DFT results

VCo4Al5 (space group P4/mmm), (101) surface, 11.0 Å film by DFT-r2SCAN (remark: doubtful) => work function 4.19 eV
ordered YSc2Al1.5In0.5N5 (space group C2/m, #12) by DFT-PBEsol (remark: doubtful) => electron effective mass 0.45 m_e
BaMnGa3 (space group P4/mmm, #123), Ge atom occupying a Ga lattice site, 1/18 substitution by DFT-r2SCAN (remark: doubtful) => net spin moment of the cell 0.001 μB, largest spin moment on one atom 2.595 μB
RhCo2Ni (space group P3m1, #156), (11-20) facet, 7.7-Å-thick slab by DFT-r2SCAN => density of states within about 0.2 eV of the Fermi level 0.936 states/eV per atom, spin polarisation near the Fermi level -58.75 %, largest spin moment on one atom 2.117 μB
ScIn3S6 (space group P2_1/m, #11), (010) facet, 3.8-Å-thick slab by vdW-DF2 => ionization potential 6.72 eV
Sc2InN3 (space group Cmcm) by r²SCAN+D3(BJ)-ATM => computed smallest direct gap 1.308 eV
ordered Mg0.125Hg0.125Zn0.75Se0.125S0.125Te0.75 (space group Cm, #8) by DFT-HSE06 => energy of mixing from Mg2Zn6SeSTe6 and Hg2Zn6SeSTe6 in the Cm structure -2.429 meV/atom
SnAs, (10-10)-cut slab, about 10 Å thick, with antimony in place of the outermost arsenic by DFT-r2SCAN => density of states within about 0.2 eV of the Fermi level 0.403 states/eV per atom